Simulation summary

compound  system  functional  remark  Huang–Rhys S of the final charge state 0 after a vertical transition at the geometry of charge state -1  effective phonon frequency ħΩ for charge state 0 in the 0/-1 configuration coordinate diagram [meV]  Huang–Rhys S of the final charge state -1 after a vertical transition at the geometry of charge state 0  effective phonon frequency ħΩ for charge state -1 in the 0/-1 configuration coordinate diagram [meV]  photoluminescence linewidth at 0 K for recombination of a valence-band hole with the defect in charge state -1 [eV]
α-quartz SiO<sub>2</sub>  pair made of a zirconium substitutional on silicon and a hydrogen interstitial (Zr<sub>Si</sub>–H<sub>i</sub>), total magnetic moment 1 μB for q = 0 and 0 μB for q = -1, metastable configuration at q = 0  HSE06 hybrid DFT  one charge is never the lowest (negative U); one vibration describes it poorly; such values missed their lab check  61  31  50  60  0.66